DFT results

PbSnTe2 (R-3m) by r2SCAN+rVV10 => theoretical density 7.31 g/cc, decomposition energy (negative if stable) 5 meV/atom, cohesive energy 3.28 eV per atom
TiNbPt8 (P4/m) by r2SCAN => ΔHf -0.60 eV per atom
CsCl-type LiMg, face: (1 0 0) by r2SCAN+rVV10 => proportion of the equilibrium crystal habit covered by {100} faces 26 %
NbIrGe (Pnma), (101) surface by r2SCAN => electron work function 4.24 eV